Calculated properties

We ran r2SCAN+rVV10 on AgAsO3 in R-3 and found that its magnetic moment is 0.00 μB/atom.
When Pr2Al2Ge in Cmcm is calculated with r2SCAN (remark: 4f moments left out; the magnetic order is undecided), the magnetic moment is 0.10 μB/atom.
When TaV in P63/mmc is calculated with r2SCAN, the magnetic moment is 0.00 μB/atom.
When Y2Zr3Si4 in P21/c is calculated with r2SCAN, the magnetic moment is 0.00 μB/atom.
When Mg16MnCo15Ge16 in I-42m is calculated with r2SCAN (remark: the magnetic order is undecided), the magnetic moment is 0.04 μB/atom.
When Th3P4-type La3Te4 is calculated with PBEsol, the magnetic moment is 0.00 μB/atom.
When Mn3O4 in I41/amd is calculated with r2SCAN, the magnetic moment is 0.00 μB/atom. As measured, it has a saturation moment per atom of 0.264 μB (body-centred tetragonal, 0 K).
We ran PBEsol on V5Si4 in P41212 and found that its magnetic moment is 0.00 μB/atom.
We ran r2SCAN+rVV10 on Ca3Ni3Zn in Cmcm and found that its magnetic moment is 0.00 μB/atom.
When Pd15ReSe32 in P-1 is calculated with r2SCAN, the magnetic moment is 0.03 μB/atom.
We ran HSE06 on Pb3Mg2O8 in P63mc and found that its magnetic moment is 0.00 μB/atom.
We ran r2SCAN+rVV10 on GeSbTe3 in R3m and found that its magnetic moment is 0.00 μB/atom.
When Ni7Ru in Fm-3m is calculated with OFR2, the magnetic moment is 0.64 μB/atom.
We ran r2SCAN+U on In3VO7 in P21/c and found that its magnetic moment is 0.00 μB/atom.
We ran r2SCAN on SrZn2As2 in P-3m1 and found that its magnetic moment is 0.00 μB/atom.
When Gd3TlO in Pm-3m is calculated with r2SCAN, the magnetic moment is 0.00 μB/atom.
We ran r2SCAN on CsMoN2 in Pbcm and found that its magnetic moment is 0.00 μB/atom.
We ran r2SCAN on Y3Pt4Ge6 in P21/m and found that its magnetic moment is 0.00 μB/atom.
We ran r2SCAN on Na3GeO3(NH2) in P-1 and found that its magnetic moment is 0.00 μB/atom.
When GdNiRh in Imma is calculated with r2SCAN, the magnetic moment is 2.33 μB/atom.
We ran r2SCAN on Nb3Mo in Fm-3m and found that its magnetic moment is 0.00 μB/atom.
We ran r2SCAN+rVV10 on yavapaiite-type BaGe(PO4)2 in C2/m and found that its magnetic moment is 0.00 μB/atom.
When CaCo4O8 in C2/m is calculated with r2SCANh, the magnetic moment is 0.00 μB/atom.
We ran r2SCAN+rVV10 on YCuSb2 in P4/nmm and found that its magnetic moment is 0.00 μB/atom.